{"formula": "TiLiKO3", "sg": "Cmcm", "xc": "r2SCAN", "cell volume per atom [Å^3/atom]": 12.5}